Computed values

We ran r2SCAN on YAgS2 in I41md and found that its E_f is -1.54 eV atom⁻¹.